| Crystal | Symmetry | Theory | Remark | N(E) within ~0.4 eV of EF [states/eV per atom] | Spin polarization near the Fermi level [%] |
|---|---|---|---|---|---|
| Au2NiPt | P2/m | PBE | doubtful | 0.951 | -39.68 |